Relaxed structures from a DFT study of atomic Cl adsorbed on Si-terminated NiSi2(111) precovered with 6.1 I per nm²

They can include metastable forms and reference structures, such as a clean host or a free molecule. Learned potentials proposed many of the starting structures, and made any amorphous part.

A slab (ClI7Ni36Si72), relaxed in rev-vdW-DF2 with the first 54 atoms held:
116
Lattice="11.5344 0 0 -5.7672 9.9891 0 0 0 27.5" pbc="T T F"
Si 0 2.22 6
Si 3.845 2.22 6
Si 7.69 2.22 6
Si -1.922 5.55 6
Si 1.922 5.55 6
Si 5.767 5.55 6
Si -3.845 8.879 6
Si 0 8.879 6
Si 3.845 8.879 6
Ni 1.922 1.11 6.785
Ni 5.767 1.11 6.785
Ni 9.612 1.11 6.785
Ni 0 4.44 6.785
Ni 3.845 4.44 6.785
Ni 7.69 4.44 6.785
Ni -1.922 7.769 6.785
Ni 1.922 7.769 6.785
Ni 5.767 7.769 6.785
Si 0 0 7.57
Si 3.845 0 7.57
Si 7.69 0 7.57
Si -1.922 3.33 7.57
Si 1.922 3.33 7.57
Si 5.767 3.33 7.57
Si -3.845 6.659 7.57
Si 0 6.659 7.57
Si 3.845 6.659 7.57
Si 1.922 1.11 9.139
Si 5.767 1.11 9.139
Si 9.612 1.11 9.139
Si 0 4.44 9.139
Si 3.845 4.44 9.139
Si 7.69 4.44 9.139
Si -1.922 7.769 9.139
Si 1.922 7.769 9.139
Si 5.767 7.769 9.139
Ni 0 0 9.924
Ni 3.845 0 9.924
Ni 7.69 0 9.924
Ni -1.922 3.33 9.924
Ni 1.922 3.33 9.924
Ni 5.767 3.33 9.924
Ni -3.845 6.659 9.924
Ni 0 6.659 9.924
Ni 3.845 6.659 9.924
Si 0 2.22 10.709
Si 3.845 2.22 10.709
Si 7.69 2.22 10.709
Si -1.922 5.55 10.709
Si 1.922 5.55 10.709
Si 5.767 5.55 10.709
Si -3.845 8.879 10.709
Si 0 8.879 10.709
Si 3.845 8.879 10.709
Si -1.893 3.311 12.297
Si 1.948 3.314 12.285
Si 5.797 3.314 12.296
Si -3.818 6.645 12.302
Si 0.021 6.646 12.296
Si 3.867 6.643 12.298
Si -5.736 9.973 12.297
Si -1.892 9.978 12.295
Si 1.952 9.973 12.3
Ni 0.035 2.2 13.034
Ni 3.873 2.209 13.033
Ni 7.719 2.2 13.037
Ni -1.897 5.53 13.04
Ni 1.942 5.53 13.032
Ni 5.791 5.533 13.04
Ni -3.807 8.867 13.04
Ni 0.029 8.867 13.035
Ni 3.875 8.863 13.038
Si 1.959 1.094 13.849
Si 5.79 1.099 13.84
Si 9.647 1.097 13.833
Si 0.025 4.418 13.839
Si 3.869 4.426 13.837
Si 7.714 4.421 13.837
Si 1.949 7.748 13.823
Si -1.889 7.752 13.843
Si 5.802 7.755 13.823
Si 0.059 2.184 15.471
Si 3.891 2.207 15.469
Si 7.741 2.189 15.501
Si -1.879 5.513 15.503
Si 1.95 5.519 15.469
Si 5.81 5.525 15.505
Si 3.897 8.85 15.507
Si -3.778 8.853 15.505
Si 0.05 8.858 15.501
Ni 1.987 1.084 16.116
Ni 5.813 1.091 16.093
Ni 9.668 1.08 16.086
Ni 0.041 4.395 16.102
Ni 3.875 4.426 16.098
Ni 7.728 4.405 16.094
Ni -1.858 7.731 16.101
Ni 1.971 7.741 16.071
Ni 5.831 7.748 16.072
Si 1.971 3.304 16.936
Si 3.895 6.645 16.941
Si -1.882 3.291 16.968
Si 5.801 3.304 16.977
Si -3.793 6.629 16.976
Si 0.064 6.622 16.969
Si -5.713 9.961 16.967
Si -1.859 9.959 16.983
Si 1.974 9.96 16.967
Cl 3.954 6.705 19.012
I 0.092 0.027 19.438
I -1.884 3.296 19.44
I 5.559 3.39 19.446
I 0.272 6.432 19.434
I 7.714 6.615 19.445
I 1.984 9.924 19.434
I -1.869 9.935 19.456

A slab (ClI7Ni36Si72), relaxed in rev-vdW-DF2 with the first 54 atoms held:
116
Lattice="11.5344 0 0 -5.7672 9.9891 0 0 0 27.5" pbc="T T F"
Si 0 2.22 6
Si 3.845 2.22 6
Si 7.69 2.22 6
Si -1.922 5.55 6
Si 1.922 5.55 6
Si 5.767 5.55 6
Si -3.845 8.879 6
Si 0 8.879 6
Si 3.845 8.879 6
Ni 1.922 1.11 6.785
Ni 5.767 1.11 6.785
Ni 9.612 1.11 6.785
Ni 0 4.44 6.785
Ni 3.845 4.44 6.785
Ni 7.69 4.44 6.785
Ni -1.922 7.769 6.785
Ni 1.922 7.769 6.785
Ni 5.767 7.769 6.785
Si 0 0 7.57
Si 3.845 0 7.57
Si 7.69 0 7.57
Si -1.922 3.33 7.57
Si 1.922 3.33 7.57
Si 5.767 3.33 7.57
Si -3.845 6.659 7.57
Si 0 6.659 7.57
Si 3.845 6.659 7.57
Si 1.922 1.11 9.139
Si 5.767 1.11 9.139
Si 9.612 1.11 9.139
Si 0 4.44 9.139
Si 3.845 4.44 9.139
Si 7.69 4.44 9.139
Si -1.922 7.769 9.139
Si 1.922 7.769 9.139
Si 5.767 7.769 9.139
Ni 0 0 9.924
Ni 3.845 0 9.924
Ni 7.69 0 9.924
Ni -1.922 3.33 9.924
Ni 1.922 3.33 9.924
Ni 5.767 3.33 9.924
Ni -3.845 6.659 9.924
Ni 0 6.659 9.924
Ni 3.845 6.659 9.924
Si 0 2.22 10.709
Si 3.845 2.22 10.709
Si 7.69 2.22 10.709
Si -1.922 5.55 10.709
Si 1.922 5.55 10.709
Si 5.767 5.55 10.709
Si -3.845 8.879 10.709
Si 0 8.879 10.709
Si 3.845 8.879 10.709
Si -1.896 3.314 12.303
Si 1.948 3.313 12.297
Si 5.793 3.313 12.297
Si -3.818 6.646 12.297
Si 0.026 6.644 12.296
Si 3.873 6.643 12.301
Si -5.739 9.975 12.297
Si -1.897 9.974 12.281
Si 1.949 9.974 12.296
Ni 0.03 2.203 13.041
Ni 3.873 2.197 13.032
Ni 7.715 2.202 13.04
Ni -1.894 5.537 13.04
Ni 1.952 5.533 13.036
Ni 5.796 5.533 13.039
Ni -3.811 8.867 13.032
Ni 0.023 8.866 13.031
Ni 3.874 8.862 13.035
Si 1.953 1.092 13.846
Si 5.795 1.092 13.846
Si 9.64 1.093 13.835
Si 0.029 4.424 13.835
Si 3.873 4.414 13.825
Si 7.719 4.423 13.835
Si -1.893 7.754 13.846
Si 1.944 7.757 13.824
Si 5.804 7.757 13.825
Si 0.051 2.19 15.505
Si 3.891 2.184 15.468
Si 7.735 2.191 15.504
Si -1.875 5.524 15.504
Si 1.97 5.521 15.503
Si 5.814 5.522 15.509
Si -3.791 8.857 15.468
Si 0.04 8.856 15.463
Si 3.894 8.852 15.503
Ni 1.974 1.08 16.113
Ni 5.814 1.08 16.112
Ni 9.661 1.08 16.09
Ni 0.05 4.412 16.09
Ni 3.893 4.404 16.074
Ni 7.737 4.412 16.091
Ni -1.873 7.744 16.112
Ni 1.966 7.744 16.071
Ni 5.822 7.745 16.074
Si 3.894 6.631 16.944
Si -1.873 9.96 16.936
Si -1.872 3.301 16.973
Si 1.976 3.306 16.971
Si 5.811 3.305 16.968
Si -3.802 6.634 16.968
Si 0.057 6.634 16.969
Si -5.72 9.954 16.971
Si 1.973 9.952 16.969
Cl 3.891 6.633 19.017
I -1.873 3.301 19.44
I 2.017 3.282 19.444
I 5.77 3.285 19.439
I -3.806 6.679 19.439
I 0.057 6.681 19.442
I -5.678 9.931 19.444
I 1.934 9.929 19.442
